{"compound": "Cd2ZnF6", "space_group": "Immm", "system": "under 6 GPa pressure", "method": "GGA-PBEsol", "effective mass of electrons [m_0]": 0.37}
{"compound": "ordered ZnS0.25Se0.5Te0.25", "space_group": "Cm", "method": "GGA-PBEsol", "effective mass of electrons [m_0]": 0.10}
{"compound": "TiSi6C7", "space_group": "R3m", "system": "biaxially strained by +1.5% in the (0001) plane", "method": "GFN1-xTB (tight binding)", "effective mass of electrons [m_0]": 1.63}
{"compound": "Ga2Al3N5", "space_group": "R3m", "method": "GGA-PBEsol", "effective mass of electrons [m_0]": 0.24}
{"compound": "PbSi7C8", "space_group": "Pm", "method": "GGA-PBEsol", "effective mass of electrons [m_0]": 0.27}
{"compound": "SnBiSbTe4", "system": "nanosheet, ε_yy = +3%, other strain components zero, y in-plane and ⊥ shortest lattice vector", "method": "LAK", "effective mass of electrons [m_0]": 0.17}
{"compound": "ordered Sn0.5Ge0.5N", "space_group": "Ima2", "system": "+1.2% shear, axes [001] and [100]", "method": "GGA-PBEsol", "effective mass of electrons [m_0]": 0.26}
{"compound": "Ca5ZnO6", "space_group": "P-6m2", "system": "biaxially strained by +3% in the (0001) plane", "method": "GGA-PBE", "effective mass of electrons [m_0]": 0.48}
{"compound": "ordered K0.5Li0.5TaO3", "space_group": "R3", "system": "+2.4% biaxial (0001) strain at constant perpendicular cell length", "method": "rev-vdW-DF2", "effective mass of electrons [m_0]": 0.81}
{"compound": "GeO2", "space_group": "Pccn", "system": "+4.5% biaxial (001) strain at constant perpendicular cell length", "method": "r²SCAN", "effective mass of electrons [m_0]": 0.37}
{"compound": "Al3InN4", "space_group": "Cm", "system": "-1.5% uniaxial strain along [010]", "method": "GGA-PBEsol", "effective mass of electrons [m_0]": 0.24}
{"compound": "GeSi11", "space_group": "C2", "system": "+0.75% shear, axes [100] and [010]", "method": "LDA", "remark": "doubtful", "effective mass of electrons [m_0]": 0.28}